Calculated properties

* Ru4Rh3Ni in P-6m2: MACE-MPA-0 (machine-learned potential) frequency of the lowest Γ-point optical mode (negative values denote imaginary frequencies) 57.12 1/cm
* SnGeTe3 in Ima2: LDA frequency of the lowest Γ-point optical mode (negative values denote imaginary frequencies) 41.14 1/cm
* Mo2VO6 in P42/mnm: GGA-PBEsol (remark: doubtful) frequency of the lowest Γ-point optical mode (negative values denote imaginary frequencies) 134.0 1/cm
* C3Hf2NTi2 in R-3m: GGA-PBEsol frequency of the lowest Γ-point optical mode (negative values denote imaginary frequencies) 112.7 1/cm
* AgSb2Te4 in R-3m: rVV10 frequency of the lowest Γ-point optical mode (negative values denote imaginary frequencies) 33.43 1/cm
* scandium sulfide (Sc3S2) in R-3m: GGA-PBEsol frequency of the lowest Γ-point optical mode (negative values denote imaginary frequencies) 134.0 1/cm
* CoCu5Al in I4mm: GGA-PBEsol frequency of the lowest Γ-point optical mode (negative values denote imaginary frequencies) 88.05 1/cm
* CsRhSe2 in R3m: MACE-MPA-0 (machine-learned potential) frequency of the lowest Γ-point optical mode (negative values denote imaginary frequencies) 52.21 1/cm